We ran r2SCAN+U on K₃USi₂O₈ [P-3m1, #164] and found that its density-of-states mass of conduction electrons is 7.2 m0, its effective density of states at the conduction band edge at 300 K is 4.9e+20 per cm³, its E(next same-spin CB) − E(lowest CB) is 0.03 eV, its energy separation to the opposite-spin conduction band minimum is 0.16 eV, its valence-band density-of-states effective mass is 29 m0 and its effective density of states in the valence band at 300 K is 4e+21 per cm³.
When La3AsTe6 [Cmc21] is calculated with r2SCAN+rVV10, the density-of-states mass of conduction electrons is 1.1 m0, the effective density of states at the conduction band edge at 300 K is 2.9e+19 per cm³, the spacing of the two lowest CBs is 0.70 eV, the effective mass of holes is 2.7 m0, the valence-band density-of-states effective mass is 4.7 m0 and the effective density of states in the valence band at 300 K is 2.5e+20 per cm³.
When K₂AgPu₂S₆ [C2/m, #12] is calculated with r2SCAN+rVV10, the density-of-states mass of conduction electrons is 3.3 m0, the effective density of states at the conduction band edge at 300 K is 1.5e+20 per cm³, the E(next same-spin CB) − E(lowest CB) is 0.35 eV, the energy separation to the opposite-spin conduction band minimum is 1.79 eV, the effective mass of holes is 1.1 m0 and the valence-band density-of-states effective mass is 3.8 m0.
We ran r²SCAN on FeGe4P4 [P1] and found that its density-of-states mass of conduction electrons is 0.90 m0, its effective density of states at the conduction band edge at 300 K is 2.1e+19 per cm³, its spacing of the two lowest CBs is 0.09 eV, its effective mass of holes is 2.0 m0, its valence-band density-of-states effective mass is 3.3 m0 and its effective density of states in the valence band at 300 K is 1.5e+20 per cm³.